| Formula | Space group | Theory | Remark | Calculated bandgap [eV] |
|---|---|---|---|---|
| PbCs2I2Br2 | #139 | HSE06 | - | 2.7 |
| C5H16Cl2MgO9P2 | #2 | HSE06 | - | 6.3 |
| magnesium platinum phosphide (MgPtP) | #26 | HSE06 | - | 0.0 |
| Cr2CuO4H | #187 | HSE06 | - | 3.5 |
| strontium lanthanum phosphide (SrLa4P5) | #71 | r2SCAN+rVV10 | - | 0.0 |
| lithium cerium yttrium sulfide (LiCeYS4) | #74 | HSE06 | - | 2.3 |
| thallium praseodymium thulium selenide (Tl3PrTm2Se6) | #12 | HSE06 | 4f levels left out | 1.7 |
| cerium thorium plutonium phosphide (Ce3ThPu2P6) | #12 | HSE06 | - | 0.0 |
| chromium zirconium telluride (CrZr3Te8) | #166 | HSE06 | - | 0.0 |
| Bi2CrPaO6 | P1 | HSE06 | - | 2.1 |
| sodium yttrium chromium oxide (Na3Y2CrO6) | #12 | HSE06 | - | 4.8 |
| K2OHCl | #11 | HSE06 | - | 5.5 |
| barium chromium sulfide (BaCr2S4) | #59 | HSE06 | - | 2.5 |
| C9H7ClN2 | #2 | HSE06 | - | 3.7 |
| CrMn2Fe4 intermetallic | #1 | r2SCAN | - | 0.0 |
| LaSr2SbO6 | #225 | HSE06 | - | 5.1 |
| samarium gold oxide (Sm3AuO6) | #2 | HSE06 | 4f levels left out | 3.5 |
| calcium molybdenum oxide (CaMo2O7) | #4 | HSE06 | - | 5.1 |
| Pb2Cu7(AsO4)6 | P-1 | r2SCAN | - | 1.1 |
| actinium palladium oxide (Ac4PdO7) | #12 | HSE06 | - | 1.9 |
| lanthanum cobalt silicide (La3CoSi2) | #62 | HSE06 | - | 0.0 |
| Zr2Ni3Ga intermetallic | #194 | r2SCAN | - | 0.0 |
| sodium lithium rhodium hydride (Na2LiRhH4) | #63 | HSE06 | - | 1.4 |
| Na2TlHoBr6 | R3 | HSE06 | 4f levels left out | 4.9 |
| ordered Mg0.5Cd0.5GeO3 | #15 | HSE06 | - | 3.7 |
| lithium beryllium antimonide (LiBeSb) | #186 | HSE06 | - | 1.3 |
| lithium copper oxide (Li3CuO2) | #72 | HSE06 | - | 3.1 |
| YCsTeSe | #160 | HSE06 | - | 2.2 |
| barium copper silver arsenide (Ba2CuAgAs2) | #187 | HSE06 | - | 0.5 |
| Ta2PtCu intermetallic | #25 | r2SCAN | - | 0.0 |
| silver manganese vanadium oxide (Ag2Mn3V3O12) | #15 | HSE06 | - | 1.2 |
| Hf3Rh2PdAl3 intermetallic | #189 | r2SCAN | - | 0.0 |